First-principles data

At the transition-state theory on ωB97M-V//r2SCAN+rVV10 level, the reaction O-[C3H9Si]* + Ta(NMe2)5 → O-Ta(NMe2)4* + [C3H9Si]NMe2 (Ta(NMe2)5 = pentakis(dimethylamido)tantalum) at a full inhibitor layer of (dimethylamino)trimethylsilane (bound by SiMe3(NMe2) + H* → SiC3H9* + C2H7N; 0.7 per nm²) on methylated amorphous SiO2 with 2.8 Si-CH3/nm² and 1.4 OH/nm² (model of SiOCH) (1.45 nm² surface unit cell, gas-phase pressure of 10 Pa) (remark: not checked against measurements; a higher saddle may lie on the way; from a constrained structure, not a true saddle; one patch of a glass that a learned potential made; the slab may have a lower form; with estimated vibrations) shows a log10 of the rate constant of the reaction from the adsorbed state in s⁻¹ (250 °C) of -10.5.
At the r2SCAN-D4/SMD//B3LYP-D4 with no outer waters level, the aqueous conversion of [Co(C2H6O2)(H2O)4]²⁺ (octahedral, quartet, ligand bound by 2 alcohol OH, protonated at coordinated alcohol O ×2) to [Co(C2H6O2)(H2O)5]²⁺ (octahedral, quartet, ligand bound by 1 alcohol OH, protonated at alcohol O and coordinated alcohol O) (balanced by liquid water; ligand, in any protonation state: ethylene glycol) (remark: not checked against measurements) shows a standard Gibbs energy change at 25 °C of 4.7 kJ/mol.
At the r2SCAN+rVV10 level, a Pca2_1 ZrO2 (001) slab in vacuum (6 cation layers) (polar axis: c, cell area: 27 Å², adsorbed H2O: 1 per face, H⁺ moved from positive to negative face: 1) (remark: not checked against measurements; sensitive to the arrangement of H) shows a vacuum level at the polarization's positive face minus that at its negative face of 0.96 eV.
At the LAK on r2SCAN geometries level, an O atom (bonded to 1 In, 1 Ga and 2 Zn; 3.18 Å from the defect) at interstitial H (charge -1; as a hydroxyl; nearest metals Ga at 2.4 Å, Zn at 2.5 Å, Zn at 2.5 Å, In at 2.6 Å and Ga at 2.8 Å) in a-In–Ga–Zn–O with cation ratio In:Ga:Zn = 1:2:1 (remark: such values missed their lab check; a learned potential made the glass; metals trap two of the electrons, and in HSE06 such forms are almost never as stable as charge +1) shows a quadrupole coupling C_Q of ¹⁷O of -1.56 MHz.
At the binary-encounter-Bethe (BEB) theory on Hartree-Fock orbitals with an ωB97M-V threshold level, gaseous ZrI3 (name: zirconium triiodide) (remark: not checked against measurements; Hartree-Fock's electronic state may differ from DFT's) shows a total electron-impact ionization cross section at 50 eV of 19.5 Å², a total electron-impact ionization cross section at 70 eV of 19.2 Å², a total electron-impact ionization cross section at 100 eV of 17.6 Å², a total electron-impact ionization cross section at 200 eV of 12.9 Å², a total electron-impact ionization cross section at 500 eV of 7.11 Å² and a total electron-impact ionization cross section at 1000 eV of 4.20 Å².
At the DD-r2SCAN level, an oxygen atom occupying a nitrogen lattice site (ON) in beta-silicon nitride (N site surrounded by 3 Si atoms averaging 1.73 Å away, m_tot(q = +1) = 0 μB, m_tot(q = 0) = 1 μB) (remark: one charge is never the lowest (negative U)) shows a mass-weighted displacement ΔQ between the charge states (+1/0) of 6.06 amu^½ Å and a largest displacement of an atom between the charge states (+1/0) of 1.08 Å.
At the DD-PBE0 level, N_O in low-density a-InGaZnO4 (4.75 g/cm³) (O site, original bond lengths Ga–O 1.88 Å, Zn–O 2.01 Å, In–O 2.26 and 2.45 Å) (remark: a learned potential made the glass; not checked against measurements, and a related check on crystals missed; a single hole may be bound too weakly; one site in one model) shows an effective correlation energy U of -0.56 eV.
At the ωB97M-V//ωB97X-D3(BJ) level, gaseous Cr(acac)⁻ (septet, anion of: (acetylacetonato)chromium) (remark: the quintet is spin-contaminated, so the true gap may differ much) shows an electronic energy of the quintet relative to the septet of 0.17 eV.